Simulation summary

Q: What does r2SCAN give for the (0001) surface of Zr5C4N (R-3m) (ending in half a plane of N over Zr)?
A: The outward displacement of the outermost N atoms relative to the slab centre is -0.36 Å.

Task: estimate the r2SCAN result for the Al₄CON₂(101) surface (I-42m) (terminated by a half layer of O over Al).
Answer: outward displacement of the outermost O atoms relative to the slab centre -0.08 Å

Q: What does r2SCAN give for the Li₂GeO₃(010) surface (Cmc2₁) (terminated by O over 2 Li)?
A: The outward displacement of the outermost O atoms relative to the slab centre is -0.12 Å.

Task: estimate the r2SCAN result for the LaNi₂Sn₂(103) surface (I4/mmm) (terminated by Ni over Sn).
Answer: outward displacement of the outermost Ni atoms relative to the slab centre -0.74 Å

Task: estimate the r2SCAN+rVV10 result for the (10-1) surface of KNbPdTe3 (P21/m) (ending in PdTe over Te).
Answer: outward displacement of the outermost Te atoms relative to the slab centre -0.01 Å and outward displacement of the outermost Pd atoms relative to the slab centre -0.38 Å

Task: estimate the r2SCAN result for the CrP(100) surface (Pnma) (terminated by P over Cr).
Answer: outward displacement of the outermost P atoms relative to the slab centre -0.14 Å

Q: What does r2SCAN give for the layered perovskite NaYTiO₄(211) surface (Pbcm) (terminated by O (out of Na₂O) over 2 Na (out of Na₂O) and 2 O)?
A: The outward displacement of the outermost O atoms relative to the slab centre is -0.36 Å.

Q: What does r2SCAN give for the (0001) surface of α-MnAs (P63/mmc) (ending in half a plane of Mn over As)?
A: The outward displacement of the outermost Mn atoms relative to the slab centre is -0.22 Å.

Q: What does r2SCAN+U give for the SrCo₄O₈(001) surface (C2/m) (terminated by a half layer of Sr over 4 O)?
A: The outward displacement of the outermost Sr atoms relative to the slab centre is -0.35 Å.

Task: estimate the r2SCAN result for the C49 TiSi₂(010) surface (Cmcm) (terminated by Si over Ti).
Answer: outward displacement of the outermost Si atoms relative to the slab centre -0.13 Å

Q: What does r2SCAN give for the (10-1) surface of CsLa(SO4)2 (P21/c) (ending in half a plane of O over half a plane of O, half a plane of O, S, half a plane of O, CsLaO, S, O, O, O, O, O, O, S, CsLaO and 2 O)?
A: The outward displacement of the outermost O atoms relative to the slab centre is -0.10 Å.

Q: What does r2SCAN give for the epsilon-Cu₃Sn(001) surface (Pmmn) (terminated by Sn over Cu)?
A: The outward displacement of the outermost Sn atoms relative to the slab centre is 0.10 Å.